Calculated properties

When a surface Ni atom (bonded to 4 Si, and to O of the adsorbate; 0.1 Å above the adsorbate-free surface's top heavy atom) beside intact adsorbed RuO4 on bare NiSi (010) substrate (Pnma axes, b < a, c) (coverage 0.89 × 10¹⁴ cm⁻²) is calculated with PBEsol ΔSCF on r2SCAN+rVV10 geometries (remark: its lab check passed, but had no case like this; the thin slab distorts; the surface is metastable, as it has a lower form; partly dissociated, with a bond stretched by over 18%; its calibration, in a metal, may not carry over; at best metastable, as a reacted form is lower), the Ni 2p3/2 core-level binding energy relative to EF (calibrated against one experimental peak) is 853.28 eV.
We ran r2SCAN ΔSCF on r2SCAN+rVV10 geometries on a surface Ni atom (bonded to 6 Al and 4 Ni, and to Mo of the adsorbate; 0.2 Å below the adsorbate-free surface's top heavy atom) beside reacted MoOCl4 (split into Cl3MoO (on Al and Ni) and Cl (on Al and Ni)) on pristine NiAl (110) facet (coverage 1.08 × 10¹⁴ cm⁻²) (remark: its lab check passed, but had no case like this; other products may be lower) and found that its Ni 2p3/2 core-level binding energy relative to EF (calibrated against one experimental peak) is 853.36 eV, its EB(Ni 2p3/2) − EB(substrate Ni 2p3/2) is 0.48 eV, its ΔBE_initial(Ni 2p3/2) vs. substrate peak is 0.63 eV and its final-state contribution to the Ni 2p3/2 core-level shift relative to the substrate peak is -0.15 eV.